DFT results

Mg2Al2Te2SeS2 [P-3m1, no. 164], point defect Li_Mg
functional: r2SCAN+rVV10, against HSE06's band edges
E_A − E_V: 0.13 eV
distance of the deepest charge transition level from the closer band edge: 0.13 eV

ZnBeSnSiN4 [I-4, no. 82], point defect Li_Zn
functional: r2SCAN, against HSE06's band edges
E_A − E_V: 0.79 eV
distance of the deepest charge transition level from the closer band edge: 0.79 eV